Formula  Symmetry  System  Theory  Remark  Result
orthorhombic InWO4  Cmmm  -  TPSS  -  density of states within about 0.2 eV of the Fermi energy 0.202 states/eV per atom
tetragonal Zn2Pt4La  I4/mmm  -  PBEsol  -  density of states within about 0.2 eV of the Fermi energy 0.505 states/eV per atom; modulus of rigidity (Hill average) 31.81 GPa; E_VRH 89.56 GPa; second-order elastic constant C11 204.4 GPa; second-order elastic constant C12 167.2 GPa; second-order elastic constant C13 113.8 GPa
CuHfSn  P63mc  on the lattice of CuTiSn  PBEsol  -  density of states within about 0.2 eV of the Fermi energy 0.291 states/eV per atom; Drude plasma energy ħω_p averaged over directions 3.421 eV; Drude plasma frequency for light polarized in the basal plane 2.235 eV; ħω_p,c 5.012 eV; ρ × λ (directional average) 21.69 10⁻¹⁶ Ω m²; basal-plane ρλ 47.82 10⁻¹⁶ Ω m²
orthorhombic ZnPd4La  Cmmm  -  SCAN+rVV10  -  density of states within about 0.2 eV of the Fermi energy 0.353 states/eV per atom
monoclinic Mo5NbW2  C2/m  -  optB86b-vdW  -  density of states within about 0.2 eV of the Fermi energy 0.541 states/eV per atom
trigonal Tl3Pd2  P-3m1  -  r2SCAN  -  density of states within about 0.2 eV of the Fermi energy 0.288 states/eV per atom
tetragonal PbTe3  P4/mmm  -  LDA  doubtful: the k-mesh, or the interpolation on it, may be too coarse  density of states within about 0.2 eV of the Fermi energy 0.436 states/eV per atom; mean Fermi speed 10.65 10⁵ m/s
rhombohedral PtFrF6  R-3m  -1% isotropic strain within the (0001) plane  HSE03  doubtful: the cell isn't fully relaxed  density of states within about 0.2 eV of the Fermi energy 0.690 states/eV per atom; energy difference ΔE with respect to the unstrained lattice 0.266 meV per atom; mean in-plane stress (negative in compression) -0.015 GPa
RuPt  Pm-3m  on the lattice of RuAl  HSE06  -  density of states within about 0.2 eV of the Fermi energy 0.759 states/eV per atom; mean Fermi speed 6.856 10⁵ m/s
trigonal Ta3NbCN3  P3m1  -  LDA  -  density of states within about 0.2 eV of the Fermi energy 0.342 states/eV per atom
hexagonal Pt3SrSi2  P6/mmm  -  HSE06  doubtful  density of states within about 0.2 eV of the Fermi energy 0.409 states/eV per atom
Mg3GeN  Pm-3m  -  r2SCAN  -  density of states within about 0.2 eV of the Fermi energy 0.546 states/eV per atom
cubic GaY3N  Pm-3m  uniaxial strain ∥ [001]: -0.8%  HSE06  -  density of states within about 0.2 eV of the Fermi energy 0.332 states/eV per atom; energy difference ΔE with respect to the unstrained lattice 0.809 meV per atom; longitudinal stress in uniaxial tension (+) or compression (−) -1.546 GPa
tetragonal NiYSiN  P4/nmm  keeping the LaNiSiN lattice  r2SCAN  -  density of states within about 0.2 eV of the Fermi energy 0.427 states/eV per atom
tetragonal Zn4PdHf  P4/mmm  -  HSE06  -  density of states within about 0.2 eV of the Fermi energy 0.393 states/eV per atom
rhombohedral GaPdSrBa  R3m  at p = 6 GPa  r2SCAN+rVV10  -  density of states within about 0.2 eV of the Fermi energy 0.691 states/eV per atom; mean Fermi speed 3.529 10⁵ m/s